Calculated properties

HSE06 on r²SCAN geometries predicts that an O atom (bonded to 1 In, 1 Ga and 1 Zn; 3.01 Å from the defect) at an O vacancy holding one H (charge +1; as H on metal; the missing O was bonded to 2 In and 1 Ga; nearest metals Ga at 1.9 Å, In at 2.1 Å, In at 2.5 Å, Ga at 3.3 Å and In at 3.7 Å) in amorphous InGaZnO4 of low density (4.75 g/cm³) (remark: such values missed their lab check; a learned potential made the glass) has a nuclear quadrupole coupling constant C_Q of ¹⁷O of 6.00 MHz.